Compound  System  Theory  Remark  Result
(2×1)-reconstructed Si(100) surface with each dimer atom capped by a single H  etch step (*Si)2(*SiH)Si• + PF5(g) → (*Si)2(*SiH)SiF + PF4(g) (the dangling bond taking F from PF5), cell area 1.18 nm²  HSE06-D3(BJ)//r2SCAN+rVV10 with a ωB97M-V cluster correction  r2SCAN+rVV10 missed its lab check on barriers; other bonds change too; semilocal DFT tends to lower or remove radicals' barriers  intrinsic activation barrier (referenced to the adsorbed reactants) 0.42 eV; TS energy relative to isolated reactants 0.24 eV; reverse activation energy relative to the adsorbed products 0.85 eV; largest forward energy span between any two states of the reaction profile, including desorption 0.42 eV
aminated m-HfO2(001) (3.8 μ-NH2 nm⁻², 3.8 μ-OH nm⁻²)  C atom (bonded to 3 H and C; C-C 1.48 Å) of intact adsorbed acetylacetone (enol), surface coverage 0.95 nm⁻²  r2SCAN on r2SCAN+rVV10 geometries  the surface is metastable, as it has a lower form; at best metastable, as a reacted form is lower  Bader atomic charge q(C) in the electronic ground state 0.07 e; Bader charge of C with the core hole (hole charge included) -1.10 e; number of electrons gained by the adsorbate on core-hole formation from Bader analysis, which overestimates the charge transfer 0.09
near-interface Si vacancy, SiO2 on relaxed (001) Si0.25Ge0.75  1.0 Å into the Si0.25Ge0.75 from interface 1, at a site bonded to 1 Ge + 1 O + 2 Si  HSE  one site in one model; its rebonding leaves an atom further out short of a bond  total spin magnetization in charge state 0 0.00 μB; minimum cross-vacancy O-Si distance, q = 0 1.65 angstrom
hexafluoroacetylacetone (enol) adsorbed on a free monolayer of h-BN  coverage 0.74 per nm², intact  rev-vdW-DF2//r2SCAN+rVV10  not checked against measurements  adsorption energy, defined as E(adsorbate/surface) − E(surface) − E(free adsorbate) -0.51 eV
beta-Si3N4  C–Si defect pair (C_N–Si_N), charge +1, spin 1/2, on the N site with 3 Si at a mean 1.73 Å and the N site with 3 Si at a mean 1.73 Å, about C1 symmetry, nucleus: Si with 1 C at 1.88 Å and 3 Si at 2.21 to 2.32 Å, part of the defect and with the most spin  r2SCAN on HSE06 geometries  this charge is never the stable one; the isotropic part lacks core polarization  ²⁹Si a_iso -15.9 MHz; silicon-29 dipolar hyperfine coupling constant (A∥ − A_iso)/2 -53.4 MHz
the reaction Ru(EtCp)(dmpd)* → Ru(dmpd)* + (EtCp)* on Ru(10-15) precovered with 5.9 O per nm²  1.69 nm² cell, dmpd: 2,4-dimethylpentadienyl  harmonic transition-state theory on r2SCAN+rVV10//rev-vdW-DF2  the same calculation in rev-vdW-DF2 missed its lab check on clean surfaces' barriers; the barrier may be far too high, as the path may not begin at the reactant's lowest pose; the layer rearranges into a higher form than its reference, and a lower one may exist; the search may have missed a lower arrangement of the layer; may be too fast, as any rise to the separated fragments isn't counted  log10 of the reactive sticking probability at 300 °C, assuming no blocking by the layer 0.0
Al0.67Sc0.33N (wurtzite), Mg content 4.17% and Hf content 4.17% of cation sites  no applied stress, one quasirandom Al28Sc16Hf2Mg2N48 supercell, single-domain homogeneous reversal by way of the h-BN-type structure  r2SCAN+rVV10  not checked against measurements  energy of the switched state relative to the initial state, with the dopant sites unchanged 6.9 meV per formula unit; Ps = ΔP/2 along the c axis 103.8 μC/cm²
the aqueous cleavage of the B-O bond of B(OH)F-OSi(OH)3 (a cluster model of borosilicate glass) by HF2⁻ with NH4⁺  3 further explicit waters, etchant at 1 mol/L, its parts already together, associative path  B3LYP-D4/C-PCM  this method missed its lab check; rough, as its top isn't a saddle  Gibbs free energy rise ΔG (25 °C, between the two barrier-defining points of ωB97M-V) 50.0 kJ/mol